r²SCAN+rVV10 run on GaSb0.933N0.067 (F-43m), random alloy finished: average Ga–Sb nearest-neighbor distance = 2.64 angstrom, average Ga–N nearest-neighbor distance = 2.07 angstrom
r²SCAN+rVV10 run on GeSnS (75% Ge) (Pnma), random alloy finished: average Ge–S nearest-neighbor distance = 2.43 angstrom, average Sn–S nearest-neighbor distance = 2.64 angstrom
r²SCAN+U run on YTi0.875Al0.125O3 (Pnma), random alloy finished: average Ti–O nearest-neighbor distance = 2.05 angstrom, average Al–O nearest-neighbor distance = 1.95 angstrom
DFT-r2SCAN run on Ca0.5Ce0.5Rh2 (Fd-3m), random alloy finished: average NN distance d(Ca–Ca) = 3.17 angstrom, average Ca–Ce nearest-neighbor distance = 3.27 angstrom, average Ca–Rh nearest-neighbor distance = 3.13 angstrom, average NN distance d(Ce–Ce) = 3.32 angstrom, average Ce–Rh nearest-neighbor distance = 3.10 angstrom
r²SCAN+rVV10 run on Sn(S0.936O0.064)2 (P-3m1), random alloy finished: average Sn–S nearest-neighbor distance = 2.57 angstrom, average Sn–O nearest-neighbor distance = 2.16 angstrom
r²SCAN+U run on CaMo0.75Fe0.25O3 (Pnma), random alloy (remark: One of its two starts of the spins gave no result, and may have been far lower, so its energies are only upper limits) finished: average Mo–O nearest-neighbor distance = 2.01 angstrom, average Fe–O nearest-neighbor distance = 2.04 angstrom
DFT-r2SCAN run on SrZnAs0.233Sb0.767F (P4/nmm), random alloy finished: average Zn–As nearest-neighbor distance = 2.57 angstrom, average Zn–Sb nearest-neighbor distance = 2.72 angstrom
DFT-r2SCAN run on GeSn (50% Sn) (Fd-3m), random alloy finished: average NN distance d(Ge–Ge) = 2.51 angstrom, average Ge–Sn nearest-neighbor distance = 2.66 angstrom, average NN distance d(Sn–Sn) = 2.80 angstrom
DFT-r2SCAN run on Sr(Gd0.875Y0.125)2O4 (Pnma), random alloy finished: average Gd–O nearest-neighbor distance = 2.33 angstrom, average Y–O nearest-neighbor distance = 2.30 angstrom
DFT-r2SCAN run on TiHfCuSn (50% Ti) (P63mc), random alloy finished: average Hf–Sn nearest-neighbor distance = 3.01 angstrom
DFT-r2SCAN run on V0.5Fe0.5 (Im-3m), random alloy finished: average NN distance d(V–V) = 2.54 angstrom, average V–Fe nearest-neighbor distance = 2.51 angstrom, average NN distance d(Fe–Fe) = 2.51 angstrom
DFT-r2SCAN run on Hf0.75Sn0.25O2 (P21/c), random alloy finished: average Hf–O nearest-neighbor distance = 2.15 angstrom, average Sn–O nearest-neighbor distance = 2.16 angstrom
DFT-r2SCAN run on Al0.867Ru0.133P (F-43m), random alloy finished: average Al–P nearest-neighbor distance = 2.37 angstrom, average Ru–P nearest-neighbor distance = 2.28 angstrom
DFT-r2SCAN run on MnPt0.75Ir0.25 (P4/mmm), random alloy finished: average Mn–Pt nearest-neighbor distance = 2.71 angstrom, average Mn–Ir nearest-neighbor distance = 2.69 angstrom, average NN distance d(Pt–Pt) = 2.81 angstrom, average Pt–Ir nearest-neighbor distance = 2.80 angstrom, average NN distance d(Ir–Ir) = 2.77 angstrom
DFT-r2SCAN run on Sr0.75Ba0.25NbO3 (Pm-3m), random alloy finished: average Sr–O nearest-neighbor distance = 2.86 angstrom, average Ba–O nearest-neighbor distance = 2.89 angstrom
r²SCAN+rVV10 run on Ge(Se0.1095S0.8905)2 (I-42d), random alloy finished: average Ge–Se nearest-neighbor distance = 2.35 angstrom, average Ge–S nearest-neighbor distance = 2.23 angstrom
DFT-r2SCAN run on Sr3VPO8 (R-3m), random alloy finished: average V–O nearest-neighbor distance = 1.70 angstrom, average P–O nearest-neighbor distance = 1.55 angstrom
r²SCAN+U run on LaV0.125Sc0.875O3 (Pnma), random alloy finished: average V–O nearest-neighbor distance = 2.04 angstrom, average Sc–O nearest-neighbor distance = 2.10 angstrom
DFT-r2SCAN run on (Ga0.9585Gd0.0415)2O3 (C2/m), random alloy finished: average Ga–O nearest-neighbor distance = 1.94 angstrom, average Gd–O nearest-neighbor distance = 2.26 angstrom
DFT-r2SCAN run on GdAl0.25Sc0.75O3 (Pnma), random alloy finished: average Al–O nearest-neighbor distance = 1.96 angstrom, average Sc–O nearest-neighbor distance = 2.09 angstrom
DFT-r2SCAN run on Nb3Te0.5Ga0.5 (Pm-3n), random alloy finished: average Nb–Te nearest-neighbor distance = 2.94 angstrom, average Nb–Ga nearest-neighbor distance = 2.89 angstrom
DFT-r2SCAN run on Cu2GeSe2.267S0.733 (Imm2), random alloy finished: average Cu–Se nearest-neighbor distance = 2.40 angstrom, average Cu–S nearest-neighbor distance = 2.27 angstrom, average Ge–Se nearest-neighbor distance = 2.43 angstrom, average Ge–S nearest-neighbor distance = 2.33 angstrom
r²SCAN+U run on VInO3 (C2/c), random alloy finished: average V–O nearest-neighbor distance = 2.06 angstrom, average In–O nearest-neighbor distance = 2.18 angstrom
DFT-r2SCAN run on Ta2O4.833Se0.167 (C2/c), random alloy finished: average Ta–O nearest-neighbor distance = 2.01 angstrom, average Ta–Se nearest-neighbor distance = 2.44 angstrom
r²SCAN+U run on Sr2V0.75Ti0.25O4 (I4/mmm), random alloy finished: average V–O nearest-neighbor distance = 1.94 angstrom, average Ti–O nearest-neighbor distance = 1.96 angstrom
DFT-r2SCAN run on ZnGe0.75Si0.25As2 (I-42d), random alloy finished: average Ge–As nearest-neighbor distance = 2.44 angstrom, average Si–As nearest-neighbor distance = 2.37 angstrom
DFT-r2SCAN run on Ti0.5Ta0.5C (Fm-3m), random alloy finished: average Ti–C nearest-neighbor distance = 2.19 angstrom, average Ta–C nearest-neighbor distance = 2.21 angstrom
DFT-r2SCAN run on Nb0.25Gd0.75B2 (P6/mmm), random alloy finished: average Nb–B nearest-neighbor distance = 2.61 angstrom, average Gd–B nearest-neighbor distance = 2.68 angstrom
DFT-r2SCAN run on Zn0.5Mg0.5GeO3 (R-3), random alloy finished: average Zn–O nearest-neighbor distance = 2.14 angstrom, average Mg–O nearest-neighbor distance = 2.10 angstrom
r²SCAN+rVV10 run on Cu2Ge0.733Sn0.267Te3 (Imm2), random alloy finished: average Ge–Te nearest-neighbor distance = 2.66 angstrom, average Sn–Te nearest-neighbor distance = 2.80 angstrom
DFT-r2SCAN run on MgSi0.375Ge0.625P2 (I-42d), random alloy finished: average Si–P nearest-neighbor distance = 2.26 angstrom, average Ge–P nearest-neighbor distance = 2.33 angstrom
DFT-r2SCAN run on Ga0.633Ir0.367N (P63mc), random alloy (remark: Its Ir was calculated without spin, though such an ion may have a moment. In our three tests the state with spin was the lower, so these values may be a wrong state's) finished: average Ga–N nearest-neighbor distance = 1.95 angstrom, average Ir–N nearest-neighbor distance = 2.05 angstrom